We ran hybrid DFT (HSE06) on the (10-10) surface of Y3Cu2In3 [P-62m] (19.4 Å film) and found that its density of states within about 0.2 eV of the Fermi level is 0.607 states/eV per atom.
We ran DFT (LDA) on the (001) surface of rock-salt InSe [Fm-3m] (14.5 Å film) and found that its density of states within about 0.2 eV of the Fermi level is 0.459 states/eV per atom.
We ran DFT-PBEsol on the (10-10) surface of Pd6Sn2Si [P-62m] (18.0 Å film) and found that its density of states within about 0.2 eV of the Fermi level is 0.273 states/eV per atom.
When intermetallic W4Rh5Zn (101) [No. 123] (8.2-Å-thick slab) is calculated with DFT (r2SCAN), the density of states within about 0.2 eV of the Fermi level is 0.711 states/eV per atom.
We ran hybrid DFT (HSE06) on intermetallic Ta3Mo [No. 51] and found that its density of states within about 0.2 eV of the Fermi level is 0.726 states/eV per atom.
We ran DFT (r2SCAN) on intermetallic ZrPd5In4 (110) [No. 123] (7.1-Å-thick slab) and found that its density of states within about 0.2 eV of the Fermi level is 0.557 states/eV per atom.
When a film with its surfaces parallel to the (110) planes of intermetallic ScPt2In (roughly 7 Å in thickness, outermost In sites occupied by Sn) is calculated with HSE12s+SOC (remark: doubtful), the density of states within about 0.2 eV of the Fermi level is 0.323 states/eV per atom.
We ran r²SCAN+D3(BJ)-ATM on PtCu2Al [C2/m] and found that its density of states within about 0.2 eV of the Fermi level is 0.277 states/eV per atom and its mean Fermi velocity is 8.814 10⁵ m/s.